DFT results

* β-Si3N4(0001) slab with 6.0 OH and 6.0 NH surface sites per nm², reaction O-H* + WF6 → O-WF5* + HF (first ligand exchange), computational cell spanning 1.50 nm^2: r2SCAN+rVV10 (remark: this method missed its lab check on barriers; a lower path may exist; other bonds change too) energy barrier relative to the adsorbed reactants 1.15 eV, overall barrier height including desorption, max(Ej − Ei) over all states i and later states j 1.15 eV
* sinoite (Si2N2O), C_N–C_N center, charge 0, spin 1, about C1 symmetry, nucleus: Si with 1 O at 1.63 Å, 2 N at 1.72 to 1.73 Å and 1 C at 1.80 Å, 3.55 Å from the atom with the most spin: HSE06 hybrid DFT (remark: the isotropic part lacks core polarization) ²⁹Si HFC Axx (principal value of smallest magnitude) 17.9 MHz, intermediate-magnitude principal value of the ²⁹Si hyperfine tensor 19.6 MHz, ²⁹Si principal hyperfine coupling constant of largest magnitude 20.4 MHz